With transition-state theory on optB88-vdW//r2SCAN+rVV10, we obtain for the reaction [C4H9S]* + ZrCl4 → Cl* + [C4H9S]ZrCl3 at a full inhibitor layer of butanethiol (bound by BuSH → C4H9S* + ½ H2; 5.6 per nm²) on bare TiN(100) (1.78 nm² cell, gas at 10 Pa) (remark: not checked against measurements; in the adsorbed product the ligand only bridges to the surface; other bonds change too; the reference layer relaxed to a lower form; with estimated vibrations) a lg(k_des/s⁻¹) for gaseous product desorption, T = 250 °C of 10.4.

With transition-state theory on ωB97M-V//r2SCAN+rVV10, we obtain for the reaction [C6H6O3P]* + Ru(tmm)(CO)3 → [C6H6O3P]Ru(tmm)(CO)2* + CO (Ru(tmm)(CO)3 = tricarbonyl(trimethylenemethane)ruthenium) at a full inhibitor layer of phenylphosphonic acid (bound by PhPO3H2 + OH* → PC6H6O3* + H2O; 3.4 per nm²), less one molecule per cell, on amorphous SiO2 with 4.1 OH per 100 Å² of surface (1.45 nm² surface unit cell, gas-phase pressure of 10 Pa) (remark: not checked against measurements; one patch of a glass that a learned potential made; the slab has a lower form; with estimated vibrations) a lg(k_des/s⁻¹) for gaseous product desorption, T = 250 °C of 13.0.

With transition-state theory on r2SCAN+rVV10, we obtain for the reaction N-H* + Ru(EtCp)2 → N-Ru(EtCp)* + EtCpH (Ru(EtCp)2 = bis(ethylcyclopentadienyl)ruthenium) at a full inhibitor layer of pinacolborane (bound by HBpin + H* → BC6H12O2* + H2; 1.7 per nm²) on amorphous Si3N4 with 4.3 NH2 and 4.3 NH per 100 Å² of surface (1.16 nm² surface unit cell, gas-phase pressure of 10 Pa) (remark: not checked against measurements; its edge-sharing tetrahedra may be unusually reactive; one patch of a glass that a learned potential made; the slab has a lower form; with estimated vibrations) a lg(k_des/s⁻¹) for gaseous product desorption, T = 250 °C of 8.2 and a log10 of the reactive sticking coefficient at 250 °C of -25.0.